Simulation summary

Compound  Symmetry  Case  Theory  Remark  Result
Ru₂CuNi₂Co₂  Pm  -  r2SCAN meta-GGA  -  DOS near E_F (about ±0.4 eV) 1.053 states/eV per atom; spin polarisation in the vicinity of the Fermi level -27.60 %; largest local spin magnetic moment μ_spin 2.023 Bohr magnetons
Ru₅WSc₄  P4/mmm  neutral point defect Sc_W, simulation box of 40 atoms  r2SCAN-L  -  DOS near E_F (about ±0.4 eV) 0.614 states/eV per atom
AlPdTi  P6₃/mmc  neutral point defect V_Al, simulation box of 36 atoms  r2SCAN meta-GGA  -  DOS near E_F (about ±0.4 eV) 0.638 states/eV per atom
MoPd7  Fmmm  Zn substituting for Pd (next to 2 Mo and 10 Pd), 1 in 28  DFT (PBEsol)  doubtful: it relaxed to a cell whose proportions differ from the given one's by over 8%  DOS near E_F (about ±0.4 eV) 0.958 states/eV per atom
La5Sn3O  P63/mcm  -  r2SCAN meta-GGA  -  DOS near E_F (about ±0.4 eV) 0.535 states/eV per atom
InTi₄CuSe₈  I4̄m2  -  WC  -  DOS near E_F (about ±0.4 eV) 0.590 states/eV per atom; spin polarisation in the vicinity of the Fermi level 52.93 %; largest local spin magnetic moment μ_spin 0.812 Bohr magnetons
AlW₂Ti₂C₃  P6₃mc  point defect B_C (site 1 of 3), with 16.7% boron  r2SCAN meta-GGA  -  DOS near E_F (about ±0.4 eV) 0.242 states/eV per atom
Sc₄SeTe₅  C2/m  point defect P_Se, 1 out of 4  DFT-LDA  -  DOS near E_F (about ±0.4 eV) 0.281 states/eV per atom
Y5Si3  P63/mcm  Be substituting for Si, 1 in 18  r2SCAN+SOC  -  DOS near E_F (about ±0.4 eV) 0.599 states/eV per atom
CoFeAs₄  P2/m  -  HSE06 hybrid DFT  doubtful: the average over energy may be far from the value at the Fermi level itself, and can even change the other way  DOS near E_F (about ±0.4 eV) 0.087 states/eV per atom
Pt₂RbKF₁₂  R3̄m  -  OFR2  -  DOS near E_F (about ±0.4 eV) 0.921 states/eV per atom
ZrHfCN  P4mm  neutral point defect N_C (next to 4 Hf and 2 Zr), simulation box of 48 atoms  HSEsol  -  DOS near E_F (about ±0.4 eV) 0.199 states/eV per atom
GaMg₃Ca₂  R3̄m  point defect Sn_Ga, 1 out of 4  OFR2  -  DOS near E_F (about ±0.4 eV) 0.597 states/eV per atom
Nb2MoSe2Te4  P3m1  Cl substituting for Se (site 1 of 2), 1 in 8  HSE06 hybrid DFT  doubtful: the cells may differ in a second way, such as a distortion that only some of them made, so their differences needn't come from the stated change  DOS near E_F (about ±0.4 eV) 0.511 states/eV per atom
LaAuSi  P-6m2  -  vdW-DF-cx  -  DOS near E_F (about ±0.4 eV) 0.689 states/eV per atom
double perovskite WCoBa₂O₆  -  point defect N_O, with 16.7% nitrogen  LDA+U  -  DOS near E_F (about ±0.4 eV) 0.056 states/eV per atom; spin polarisation in the vicinity of the Fermi level -53.96 %; net μ_spin per cell 3.997 Bohr magnetons; largest local spin magnetic moment μ_spin 2.972 Bohr magnetons